Computed values

r2SCAN on HSE06 geometries run on wurtzite AlN [P63mc], Sc dopant on an Al site next to a vacant N site, charge +2, spin 1/2, about Cs symmetry, nucleus: N with 4 Al at 1.84 to 1.92 Å, 3.65 Å from the atom with the most spin, mean of 2 alike finished: ¹⁴N NQCC = 0.50 MHz, net spin within the atom's Voronoi cell = 0.041 electrons